DFT results

According to PBEsol, TlAgTe [No. 129] has a formation energy of -0.15 eV/atom. In the lab, TlAgTe (Pnma) shows a formation enthalpy of -63.6 kJ/mol (298 K, EMF). According to PBEsol, ScRbTe₂ [No. 194] has a volume of 32.9 Å^3/atom. At the HSE06 level, ScCsO₂ [No. 194] shows a formation energy of -2.64 eV/atom. According to r2SCAN, SnZn₂Sc₃ [No. 123] has a ρ_0λ along c of 37.98 10⁻¹⁶ Ω m². At the HSE06 level, In₂Bi₂S₅O [No. 1] (biaxially strained by -1.5% in the (010) plane) shows a calculated direct band gap of 2.462 eV. At the TASK level, TaZn₄PN₆ [No. 8] shows a CBM effective mass of 0.94 m₀. At the PBEsol level, Al₆ScY [No. 187] shows a resistivity ρ at 300 K of 20.9 uOhm cm. At the HSE06 level, Rh₂TiSi [No. 69] shows a calculated VBM–CBM gap of 0.00 eV.